DFT results

Task: estimate the r²SCAN result for Fe3NiIr2 in Cmmm.
Answer: (V_xx − V_yy)/V_zz at the Ni site 0.04, electric field gradient V_zz at Ir 7.62 ×10²¹ V/m² and (V_xx − V_yy)/V_zz at the Ir site 0.09

Q: What does r²SCAN give for hexagonal SrIr6SiAs3 in No. 187?
A: The (V_xx − V_yy)/V_zz at the As site is 0.25.

Task: estimate the r²SCAN result for trigonal AgRhIrO6 in No. 163.
Answer: (V_xx − V_yy)/V_zz at the Ag site 0.20, electric field gradient V_zz at Ir 4.40 ×10²¹ V/m² and (V_xx − V_yy)/V_zz at the Ir site 0.29

Q: What does r²SCAN give for tetragonal HfTiMn2Ir2Al2 in No. 115?
A: The (V_xx − V_yy)/V_zz at the Mn site is 0.58.

Q: What does r²SCAN give for orthorhombic Y2ScPtGa3Ge2 in No. 38?
A: The (V_xx − V_yy)/V_zz at the Y site is 0.42.

Q: What does r²SCAN give for La2RuAu in P2/m?
A: The (V_xx − V_yy)/V_zz at the La site is 0.15.

Task: estimate the r²SCAN result for tetragonal La2Rh4AuAs3 in No. 115.
Answer: (V_xx − V_yy)/V_zz at the La site 0.19, electric field gradient V_zz at Au 3.40 ×10²¹ V/m² and (V_xx − V_yy)/V_zz at the Au site 0.00

Task: estimate the r²SCAN result for RbUOsO6 in Imma.
Answer: (V_xx − V_yy)/V_zz at the Rb site 0.24, electric field gradient V_zz at Os -18.9 ×10²¹ V/m² and (V_xx − V_yy)/V_zz at the Os site 0.12

Q: What does r²SCAN give for tetragonal Ce2VCdAs2O2 in No. 115?
A: The (V_xx − V_yy)/V_zz at the As site is 0.66.

Task: estimate the r²SCAN result for tetragonal La2RhIr3Ga4 in No. 115.
Answer: (V_xx − V_yy)/V_zz at the La site 0.26

Q: What does r²SCAN give for Ca2Au6GeSi in Pmmn?
A: The (V_xx − V_yy)/V_zz at the Si site is 0.47.

Q: What does r²SCAN give for Ir-193 Mossbauer data on cubic VMnRuIr in No. 216?
A: The (V_xx − V_yy)/V_zz at the Ir site is 0.00.

Q: What does r²SCAN give for orthorhombic Sr2Ga in No. 63?
A: The (V_xx − V_yy)/V_zz at the Ga site is 0.57.

Task: estimate the r²SCAN result for orthorhombic TaNi2Ir in No. 63.
Answer: (V_xx − V_yy)/V_zz at the Ta site 0.11

Q: What does r²SCAN give for orthorhombic Sr4Pt3Ge in No. 25?
A: The (V_xx − V_yy)/V_zz at the Ge site is 0.63 and the highest ν_NQR(Ge) is 1.71 MHz.

Q: What does r²SCAN give for hexagonal CaAuAl in No. 189?
A: The (V_xx − V_yy)/V_zz at the Al site is 0.19.